| Compound | Space group | System | Theory | Result |
|---|---|---|---|---|
| tetragonal NaAgO (sodium silver oxide) | I4/mmm, #139 | (1 1 0) surface plane, 19.9 Å thick film | PBE+D3 | electron affinity 2.36 eV |
| WMoGe2Si2 | P4mm | (110) surface, 9.3 Å film | r2SCAN | work function 4.31 eV |
| trigonal WMo2 intermetallic | P-3m1, #164 | Nb replacing W (Nb_W), +1.2% biaxial strain in the (0001) plane (cubic {111}), 16.7% Nb substitution | rSCAN | density of states within about 0.4 eV of the Fermi level 0.509 states/eV per atom |
| orthorhombic GaAlO3 (gallium aluminum oxide) | Pmn2_1, #31 | - | PBEsol | volume 14.1 Å³ per atom |